Computed values

The 151Eu Mössbauer resonance in cubic Co1 Eu1 H6 Na1 (F-43m, #216) was studied in DFT (r2SCAN), where its Eu Mössbauer isomer shift with respect to EuF3 equals -10.2 mm/s and its electric quadrupole interaction parameter eQV_zz for europium equals 0.00 mm/s. The 151Eu Mössbauer spectrum of EuI2 (P21/c) was studied in r²SCAN+rVV10, where its Eu Mössbauer isomer shift with respect to EuF3 equals -14.0 mm/s, its electric quadrupole interaction parameter eQV_zz for europium equals -4.52 mm/s, its electric field gradient V_zz at Eu equals -3.60 ×10²¹ V/m² and its EFG asymmetry (Eu) equals 0.35. Within DFT (r2SCAN), the 151Eu Mössbauer resonance in rhombohedral B2 Eu1 Hf1 O6 (R-3, #148) is found to have a Eu Mössbauer isomer shift with respect to EuF3 of -14.5 mm/s, an electric quadrupole interaction parameter eQV_zz for europium of -5.16 mm/s, an electric field gradient V_zz at Eu of -4.11 ×10²¹ V/m² and an EFG asymmetry (Eu) of 0.00. Within r²SCAN+rVV10, the 151Eu Mössbauer resonance in tetragonal Cl1 Cs1 Eu1 I2 (P4/mbm, #127) is found to have a Eu Mössbauer isomer shift with respect to EuF3 of -13.3 mm/s, an electric quadrupole interaction parameter eQV_zz for europium of -16.59 mm/s, an electric field gradient V_zz at Eu of -13.2 ×10²¹ V/m² and an EFG asymmetry (Eu) of 0.00. Within DFT (r2SCAN), the 151Eu Mössbauer resonance in hexagonal Cl3 Eu3 O6 W1 (P6_3/m, #176) is found to have a Eu Mössbauer isomer shift with respect to EuF3 of -0.4 mm/s. Within r²SCAN+rVV10, the 151Eu Mössbauer resonance in monoclinic Eu1 Fr1 P1 S4 (P2_1/m, #11) is found to have a Eu Mössbauer isomer shift with respect to EuF3 of -12.8 mm/s, an electric quadrupole interaction parameter eQV_zz for europium of -11.20 mm/s, an electric field gradient V_zz at Eu of -8.91 ×10²¹ V/m² and an EFG asymmetry (Eu) of 0.54. Within DFT (r2SCAN), the 151Eu Mössbauer resonance in hexagonal Cd1 Eu1 Pb1 (P6_3mc, #186) is found to have a Eu Mössbauer isomer shift with respect to EuF3 of -11.0 mm/s, an electric quadrupole interaction parameter eQV_zz for europium of -0.18 mm/s, an electric field gradient V_zz at Eu of -0.143 ×10²¹ V/m² and an EFG asymmetry (Eu) of 0.00. The 151Eu Mössbauer resonance in monoclinic Br6 Eu1 U1 (C2/c, #15) was studied in r²SCAN+rVV10, where its Eu Mössbauer isomer shift with respect to EuF3 equals -9.5 mm/s. The 151Eu Mössbauer resonance in tetragonal Eu1 F8 Hf1 Li2 (I-4, #82) was studied in DFT (r2SCAN), where its Eu Mössbauer isomer shift with respect to EuF3 equals -14.7 mm/s, its electric quadrupole interaction parameter eQV_zz for europium equals -9.12 mm/s, its electric field gradient V_zz at Eu equals -7.26 ×10²¹ V/m² and its EFG asymmetry (Eu) equals 0.00.